formula & space group & case & theory & result \\
\hline
AgCsMgS$_2$ & Cmme, no. 67 & +1.5% isotropic strain within the (010) plane & PBEsol & energy relative to the unstrained cell 1.753 meV/atom; mean in-plane stress, positive in tension 0.691 GPa \\
Al$_5$Co$_4$InNi$_2$ & I4/mmm, no. 139 & - & r²SCAN & volume 12.0 Å³ per atom \\